{"formula": "cubic iridium", "sg": "Fm-3m", "case": "(111) cleavage with Bi replacing Ir atoms at the fracture plane, Γ_Bi = 3.91 nm⁻² (1 per 4 primitive 2D cells), cell charge q = 0, cleaved between atomic planes spaced by 2.22 Å", "xc": "PBEsol on rescaled r²SCAN geometries", "remark": "the same calculation in r2SCAN missed its lab check", "relaxed ΔW_sep per Bi atom (bulk-to-surface E_seg, negative if embrittling) [eV]": -3.52, "relaxed (W_sep − W_sep,pure)/W_sep,pure [%]": -41.7}
{"formula": "cobalt", "sg": "P6_3/mmc", "case": "cleavage fracture on a (0001) plane decorated with Bi_Co substitutional defects, 4.78 Bi atoms/nm² (1 per 4 primitive surface cells), charge-neutral supercell, cleaved between atomic layers 1.98 Å apart", "xc": "r²SCAN+rVV10 on rescaled PBEsol geometries", "remark": "the same calculation in PBEsol missed its lab check", "relaxed ΔW_sep per Bi atom (bulk-to-surface E_seg, negative if embrittling) [eV]": -4.19, "relaxed (W_sep − W_sep,pure)/W_sep,pure [%]": -62.7}